RuF2⁻ formation from gaseous RuF2(NH2) by electron-induced dipolar dissociation with loss of NH2⁺ | ωB97M-V//ωB97X-D3(BJ) (remark: not checked against measurements; a ground state's spin is unsure) | 0 K thermochemical threshold energy: 11.23 eV
gas-phase dissociative ionization e⁻ + SbH2(NMe2) → SbH2⁺ + NMe2 + 2 e⁻ | B2GP-PLYP-D3(BJ)//ωB97X-D3(BJ) (remark: not checked against measurements) | 0 K thermochemical threshold energy: 10.67 eV
gas-phase dissociative electron attachment e⁻ + PH2(vinyl) → PH(vinyl) + H⁻ | B2GP-PLYP-D3(BJ)//ωB97X-D3(BJ) (remark: not checked against measurements) | 0 K thermochemical threshold energy: 2.66 eV
gas-phase dissociative ionization e⁻ + ZnEt(NEt2) → Zn(NEt2) + C2H5⁺ + 2 e⁻ | ωB97M-V//ωB97X-D3(BJ) (remark: not checked against measurements) | 0 K thermochemical threshold energy: 11.03 eV